Compound & Space group & Case & Functional & Remark & Result \\
\hline
MgAs$_{2}$O$_{6}$ & P$\bar{3}$1m, #162 & (11$\bar{2}$0) surface, 4.8 Å film & HSE06 hybrid DFT & - & mean distance to the closest neighbouring atom 1.760 Å; film thickness measured between the outermost atomic centers 4.179 Å; shortest interatomic distance 1.664 Å \\
ZrPd$_{3}$Ge$_{3}$Si & Pm, #6 & neutral Zr vacancy (V$_{Zr}$), 32-atom cell & optB88-vdW & - & density of states within about 0.4 eV of the Fermi energy 0.482 states/eV per atom \\
CsKZn2As2 & P-3m1 & neutral Cu interstitial, 24-atom cell & DFT (PBEsol) & - & theoretical E$_{LUMO}$ − E$_{HOMO}$ 0.000 eV \\
Y2Al & Pnma & (001) surface, 18.7 Å film & optB88-vdW & doubtful: it includes the strain energy of another functional's geometry & E$_{surf}$ 1.40 J/m^2 \\
K$_{2}$Li$_{2}$SeTe & P4mm, #99 & Sb substitutional on Te (Sb$_{Te}$), 1 in 4 & DFT-LDA & - & theoretical largest gap near E$_{F}$ 1.563 eV; theoretical E$_{LUMO}$ − E$_{HOMO}$ 0.000 eV \\
La4Sn3 & I-43d & Al substituting for Sn, 1 in 12 & HSE06 hybrid DFT & - & energy of substitution 1.77 eV \\
Rb$_{2}$NbCl$_{6}$ & Fm$\bar{3}$m, #225 & S substitutional on Cl (S$_{Cl}$), 1 in 24 & DFT (PBEsol) & - & density of states within about 0.4 eV of the Fermi energy 0.671 states/eV per atom \\
RuIrO$_{4}$ & I4$_{1}$md, #109 & (110) surface, 4.5 Å film & optB86b-vdW & - & workfunction 5.92 eV \\
TaCo$_{3}$ & P6$_{3}$/mmc, #194 & Cu substitutional on Co (Cu$_{Co}$), 1 in 18 & SOGGA11 & doubtful: the average over energy may be far from the value at the Fermi level itself, and can even change the other way & density of states within about 0.4 eV of the Fermi energy 1.052 states/eV per atom \\
Mg2Ge3O8 & P63mc & - & SevenNet-l3i5 (machine-learned potential) & - & Voigt–Reuss–Hill shear modulus 69.00 GPa; Young's modulus (Voigt–Reuss–Hill average) 178.8 GPa; single-crystal elastic constant C11 301.9 GPa; single-crystal elastic constant C12 123.1 GPa; single-crystal elastic constant C13 80.19 GPa; single-crystal elastic constant C33 191.8 GPa \\
AgGaBr$_{2}$I$_{2}$ & P1, #1 & neutral Ag on the I site (Ag$_{I}$) (site 2 of 2), 30-atom cell & HSE06 hybrid DFT & - & theoretical largest gap near E$_{F}$ 3.175 eV; theoretical E$_{LUMO}$ − E$_{HOMO}$ 3.175 eV \\
CsRbO$_{2}$Cl & Cm, #8 & (010) surface, 4.9 Å film & DFT (PBEsol) & - & workfunction 4.01 eV \\
Ni$_{8}$CuSn$_{2}$Sb & Cm, #8 & neutral Cu vacancy (V$_{Cu}$), 48-atom cell & DFT (PBEsol) & - & density of states within about 0.4 eV of the Fermi energy 0.826 states/eV per atom \\
PdZn$_{3}$ & I4/mmm, #139 & (100) surface, 7.4 Å film & r2SCAN meta-GGA & - & mean distance to the closest neighbouring atom 2.604 Å; film thickness measured between the outermost atomic centers 5.609 Å; shortest interatomic distance 2.547 Å \\
Pd$_{5}$Zn$_{2}$Si & Pbam, #55 & (100) surface, 10.7 Å film & HSE12s & doubtful: it includes the strain energy of another functional's geometry & E$_{surf}$ 1.30 J/m^2 \\
CaTi$_{2}$Ga$_{4}$ & I4/mmm, #139 & (100) surface, 10.2 Å film & DFT (PBEsol) & - & density of states within about 0.2 eV of the Fermi energy 0.734 states/eV per atom \\